Within PBEsol, Co3Ag (Pmmn, No. 59) is found to have an incompressibility of 180 GPa.
Within optB88-vdW, Al2SbP (P-4m2, No. 115) is found to have an incompressibility of 62 GPa.
YSc5Ga2O2 (Amm2, No. 38) was studied in MACE-MPA-0 (machine-learned potential), where its incompressibility equals 92 GPa.
Within PBEsol, Mn3FeBC3 (Pm, No. 6) is found to have an incompressibility of 224 GPa.
K2TlCl3 (Immm, No. 71) was studied in MACE-MPA-0 (machine-learned potential), where its incompressibility equals 18 GPa.
CdHg3ZnSe5 (Imm2, No. 44) was studied in Stillinger-Weber (force field), where its incompressibility equals 54 GPa.
YNi2Al2 (I4/mmm, No. 139) was studied in PBEsol, where its incompressibility equals 115 GPa.
Cu4ZrSnS6 (Cm, No. 8) was studied in PET-MAD-S 1.6 (machine-learned potential), where its incompressibility equals 74 GPa.